Calculated properties

vacancy-compensated Y-doped HfO2 (monoclinic, P21/c) with 6.25% Y on cation sites and 1.56% vacancies on O sites, on a (001) polar-phase template at 0% epitaxial strain, in its own energetically favored orientation, one Hf30Y2O63 quasirandom configuration by DFT (r2SCAN) (remark: not checked against measurements) -> energy relative to the polar Pca21 film -41.3 meV per formula unit
tetragonal (P42/nmc) Hf0.5Zr0.5O2:Lu with Lu at a cation-site fraction of 6.25% and compensating V_O at an O-site fraction of 1.56%, on a (111) polar-phase template at +2% epitaxial strain, in its own energetically favored orientation, one Hf15Zr15Lu2O63 quasirandom configuration by DFT (r2SCAN) (remark: the same calculation in r2SCAN+rVV10 missed its lab check; the tetragonal cell is distorted, and is tetragonal only on average) -> energy relative to the polar Pca21 film 12.1 meV per formula unit
Ca-substituted Pbca Hf0.5Zr0.5O2 (antipolar orthorhombic), Ca/(all cations) = 6.25%, compensating O vacancy site fraction = 3.12%, on a (001) polar-phase template at -2% epitaxial strain, in its own energetically favored orientation, one Hf15Zr15Ca2O62 quasirandom configuration by HSE06 on r2SCAN+rVV10 geometries (remark: not checked against measurements) -> energy relative to the polar Pca21 film -46.9 meV per formula unit
polar orthorhombic (Pca21) HfO2 with Ce on 12.5% of the cation sites, clamped to the polar phase's (001) plane at +2% biaxial strain, in its own lowest orientation, one quasi-random Hf28Ce4O64 cell by HSE06 on r2SCAN+rVV10 geometries (remark: not checked against measurements) -> energy relative to the polar Pca21 film -11.5 meV per formula unit